First-principles data

r²SCAN predicts that Sr2Fe3O8 (P-1) has a V/N of 12.7 A^3/atom.